{"compound": "cubic Ti₃TaO", "space_group": "No. 221", "method": "MACE-MPA-0 (machine-learned potential)", "Hill shear modulus [GPa]": 47.03, "Young's modulus E in the Hill approximation [GPa]": 126.9, "C11 [GPa]": 168.0, "C12 [GPa]": 126.9, "C44 [GPa]": 80.99, "Voigt-Reuss-Hill Poisson ratio ν_VRH": 0.349}
{"compound": "orthorhombic Ti₂CuAl", "space_group": "No. 38", "method": "PET-OMAD-S (machine-learned potential)", "Hill shear modulus [GPa]": 62.20, "Young's modulus E in the Hill approximation [GPa]": 158.4, "Voigt-Reuss-Hill Poisson ratio ν_VRH": 0.273, "longitudinal acoustic velocity (polycrystalline average) [km s⁻¹]": 6.246, "speed of sound (shear waves, polycrystal) [km s⁻¹]": 3.491, "Debye characteristic temperature from elastic data [K]": 467.6}
{"compound": "trigonal K₃Ta₂SbO₉", "space_group": "No. 164", "method": "MACE-MPA-0 (machine-learned potential)", "Hill shear modulus [GPa]": 111.9, "Young's modulus E in the Hill approximation [GPa]": 273.2, "C11 [GPa]": 305.1, "C12 [GPa]": 82.72, "C13 [GPa]": 99.33, "C33 [GPa]": 292.4}
{"compound": "tetragonal Mo₃GeSi₂", "space_group": "No. 123", "method": "PET-MAD-S 1.6 (machine-learned potential)", "Hill shear modulus [GPa]": 63.58, "Young's modulus E in the Hill approximation [GPa]": 172.2, "C11 [GPa]": 253.5, "C12 [GPa]": 133.4, "C13 [GPa]": 195.9, "C33 [GPa]": 238.4}
{"compound": "tetragonal NaCaAsO₄", "space_group": "No. 82", "method": "PET-OMat-S+D3(BJ) (machine-learned potential)", "Hill shear modulus [GPa]": 10.38, "Young's modulus E in the Hill approximation [GPa]": 28.58, "C11 [GPa]": 62.62, "C12 [GPa]": 37.78, "C13 [GPa]": 31.73, "C33 [GPa]": 37.90}
{"compound": "monoclinic BeCdHgZnS₄", "space_group": "No. 6", "method": "PET-MAD-S 1.6 (machine-learned potential)", "Hill shear modulus [GPa]": 26.64, "Young's modulus E in the Hill approximation [GPa]": 70.91, "Voigt-Reuss-Hill Poisson ratio ν_VRH": 0.331, "longitudinal acoustic velocity (polycrystalline average) [km s⁻¹]": 4.532, "speed of sound (shear waves, polycrystal) [km s⁻¹]": 2.279, "Debye characteristic temperature from elastic data [K]": 276.4}
{"compound": "rhombohedral FePb₃SeTe₃", "space_group": "No. 160", "method": "SevenNet-l3i5 (machine-learned potential)", "remark": "not the ground state", "Hill shear modulus [GPa]": 22.34, "Young's modulus E in the Hill approximation [GPa]": 55.55, "C11 [GPa]": 60.72, "C12 [GPa]": 12.39, "C13 [GPa]": 30.44, "C33 [GPa]": 61.15}
{"compound": "monoclinic Ba₃Sr₅Ge₁₆", "space_group": "No. 6", "method": "PET-MAD-S 1.6 (machine-learned potential)", "Hill shear modulus [GPa]": 17.92, "Young's modulus E in the Hill approximation [GPa]": 45.72, "Voigt-Reuss-Hill Poisson ratio ν_VRH": 0.276, "longitudinal acoustic velocity (polycrystalline average) [km s⁻¹]": 3.433, "speed of sound (shear waves, polycrystal) [km s⁻¹]": 1.911, "Debye characteristic temperature from elastic data [K]": 207.7}
{"compound": "tetragonal RbAlSe₂", "space_group": "No. 140", "method": "PET-OMAD-S (machine-learned potential)", "Hill shear modulus [GPa]": 15.74, "Young's modulus E in the Hill approximation [GPa]": 38.99, "C11 [GPa]": 43.48, "C12 [GPa]": 11.36, "C13 [GPa]": 8.60, "C33 [GPa]": 88.68}
{"compound": "trigonal Cd₃HgSe₂Te₂", "space_group": "No. 156", "method": "Stillinger-Weber (force field)", "Hill shear modulus [GPa]": 22.23, "Young's modulus E in the Hill approximation [GPa]": 57.65, "C11 [GPa]": 77.72, "C12 [GPa]": 32.78, "C13 [GPa]": 30.05, "C33 [GPa]": 83.89}
{"compound": "monoclinic MgCd₂PClI₂", "space_group": "No. 6", "method": "DFT (PBEsol)", "Hill shear modulus [GPa]": 7.27, "Young's modulus E in the Hill approximation [GPa]": 19.53, "Voigt-Reuss-Hill Poisson ratio ν_VRH": 0.344, "longitudinal acoustic velocity (polycrystalline average) [km s⁻¹]": 2.709, "speed of sound (shear waves, polycrystal) [km s⁻¹]": 1.322}
{"compound": "monoclinic ZnGa₂Te₂Se₂", "space_group": "No. 5", "method": "PBE0", "Hill shear modulus [GPa]": 23.54, "Young's modulus E in the Hill approximation [GPa]": 58.39, "max. Γ phonon freq. (computed cell) [cm⁻¹]": 240.6, "Voigt-Reuss-Hill Poisson ratio ν_VRH": 0.240, "longitudinal acoustic velocity (polycrystalline average) [km s⁻¹]": 3.608, "speed of sound (shear waves, polycrystal) [km s⁻¹]": 2.109}
{"compound": "cubic Cs₂PbZnF₆", "space_group": "No. 225", "method": "PET-MAD-S 1.6+D3(BJ) (machine-learned potential)", "Hill shear modulus [GPa]": 25.15, "Young's modulus E in the Hill approximation [GPa]": 66.23, "C11 [GPa]": 102.5, "C12 [GPa]": 39.03, "C44 [GPa]": 21.52, "Voigt-Reuss-Hill Poisson ratio ν_VRH": 0.317}
{"compound": "MgSrAu2Zn2", "space_group": "P-3m1", "method": "PET-OMat-S (machine-learned potential)", "Hill shear modulus [GPa]": 23.11, "Young's modulus E in the Hill approximation [GPa]": 60.86, "C11 [GPa]": 110.9, "C12 [GPa]": 58.43, "C13 [GPa]": 32.91, "C33 [GPa]": 61.83}
{"compound": "cubic TiRhAs", "space_group": "No. 216", "method": "PET-OMAD-S (machine-learned potential)", "Hill shear modulus [GPa]": 56.09, "Young's modulus E in the Hill approximation [GPa]": 152.0, "C11 [GPa]": 225.7, "C12 [GPa]": 149.0, "C44 [GPa]": 72.38, "Voigt-Reuss-Hill Poisson ratio ν_VRH": 0.355}
{"compound": "tetragonal KNa₃Pt₂H₄", "space_group": "No. 115", "method": "PET-OMAD-S (machine-learned potential)", "Hill shear modulus [GPa]": 7.68, "Young's modulus E in the Hill approximation [GPa]": 20.36, "C11 [GPa]": 40.45, "C12 [GPa]": 17.40, "C13 [GPa]": 11.49, "C33 [GPa]": 23.20}
{"compound": "TaTiGe", "space_group": "P-62m", "method": "MACE-MPA-0 (machine-learned potential)", "Hill shear modulus [GPa]": 97.23, "Young's modulus E in the Hill approximation [GPa]": 250.2, "C11 [GPa]": 314.9, "C12 [GPa]": 140.2, "C13 [GPa]": 144.2, "C33 [GPa]": 274.4}
{"compound": "CaBe2N2", "space_group": "I4/mcm", "method": "DFT (r2SCAN)", "Hill shear modulus [GPa]": 71.75, "Young's modulus E in the Hill approximation [GPa]": 179.6, "C11 [GPa]": 296.5, "C12 [GPa]": 223.4, "C13 [GPa]": 24.71}
{"compound": "CaMgSe2", "space_group": "P4/mmm", "method": "MACE-MPA-0 (machine-learned potential)", "Hill shear modulus [GPa]": 33.96, "Young's modulus E in the Hill approximation [GPa]": 84.08, "C11 [GPa]": 99.18, "C12 [GPa]": 33.21, "C13 [GPa]": 28.12, "C33 [GPa]": 103.8}
{"compound": "rhombohedral CsRb₂InCl₆", "space_group": "No. 146", "method": "PET-OMat-S (machine-learned potential)", "Hill shear modulus [GPa]": 5.28, "Young's modulus E in the Hill approximation [GPa]": 13.98, "C11 [GPa]": 23.04, "C12 [GPa]": 13.68, "C13 [GPa]": 7.82, "C33 [GPa]": 17.42}
{"compound": "orthorhombic TaWMoSi₆", "space_group": "No. 42", "method": "PET-MAD-S 1.6 (machine-learned potential)", "Hill shear modulus [GPa]": 159.8, "Young's modulus E in the Hill approximation [GPa]": 369.6, "Voigt-Reuss-Hill Poisson ratio ν_VRH": 0.156, "longitudinal acoustic velocity (polycrystalline average) [km s⁻¹]": 6.784, "speed of sound (shear waves, polycrystal) [km s⁻¹]": 4.330, "Debye characteristic temperature from elastic data [K]": 593.3}
{"compound": "CdZn4Te4S", "space_group": "I-4", "method": "PET-MAD-S 1.6 (machine-learned potential)", "Hill shear modulus [GPa]": 22.73, "Young's modulus E in the Hill approximation [GPa]": 59.02, "C11 [GPa]": 73.23, "C12 [GPa]": 33.37, "C13 [GPa]": 39.13, "C33 [GPa]": 69.21}
{"compound": "GaBiS2", "space_group": "P2/c", "method": "PET-OMat-S (machine-learned potential)", "Hill shear modulus [GPa]": 21.05, "Young's modulus E in the Hill approximation [GPa]": 57.00, "Voigt-Reuss-Hill Poisson ratio ν_VRH": 0.354, "longitudinal acoustic velocity (polycrystalline average) [km s⁻¹]": 3.908, "speed of sound (shear waves, polycrystal) [km s⁻¹]": 1.858, "Debye characteristic temperature from elastic data [K]": 217.7}
{"compound": "trigonal Cd₂Zn₂S₃Te", "space_group": "No. 156", "method": "DFT (PBEsol)", "Hill shear modulus [GPa]": 19.70, "Young's modulus E in the Hill approximation [GPa]": 53.10, "C11 [GPa]": 81.37, "C12 [GPa]": 45.02, "C13 [GPa]": 40.13, "C33 [GPa]": 114.8}